Simulation summary

| compound | space group | system | functional | density of states N(E) averaged over approximately E$_{F}$ ± 0.4 eV [states/eV per atom] |
|---|---|---|---|---|
| MgPt$_{3}$ | Cmmm, No. 65 | substitutional silver on the platinum site (Ag$_{\mathrm{Pt}}$) (next to 4 Mg and 8 Pt), dopant: Ag, 8.33% | r²SCAN | 0.577 |